Computed values

Crystal & Symmetry & System & Method & Remark & CBM effective mass [mₑ] \\
\hline
Cs2SrSn2S4 & C2/m & - & HLE16 & doubtful & 0.64 \\
Na2Sc2Ti3SnO12 & R3 & - & r2SCAN & - & 2.25 \\
Ca2CdI6 & P-31m & 2D sheet, 4 monolayers & rVV10 & doubtful & 0.39 \\
Rb2KCoH6 & Fm-3m & - & r2SCAN & - & 0.82 \\
Zr2Sn3Se10 & C2/m & - & rVV10 & doubtful: the gap is so narrow that the bands may be inverted & 0.89 \\
ordered Hf0.25Zr0.75S2 & P2/m & 2D sheet, 1L nanosheet & LDA & doubtful & 0.47 \\
SrBi2O4 & R-3m & 2D sheet, 1L nanosheet & HSE06+D3 & doubtful: two programs disagree under rVV10 & 1.86 \\
CdAt2 & R-3m & - & r2SCAN+D3(BJ) & - & 0.14 \\